Computed values

Compound & Case & Theory & Remark & Length of the shortest adsorbate-to-surface Ta-O bond [Å] & Length of the shortest adsorbate-to-surface N-Si bond [Å] & Maximum adsorption-induced Ta–N bond length change [Å] & Maximum adsorption-induced C–N bond length change [Å] & Maximum adsorption-induced C–H bond length change [Å] \\
\hline
Ta(NMe2)5 adsorbed on dried amorphous SiO2, with strained, exposed Si and 1.4 free OH per nm² & undissociated, 0.69 molecules/nm² & r2SCAN+rVV10 & one small patch, and a learned potential made the glass; the surface is metastable, as it has a lower form; at best metastable, as a reacted form is lower in r2SCAN+rVV10 & 2.18 & 2.00 & 0.251 & 0.040 & -0.010 \\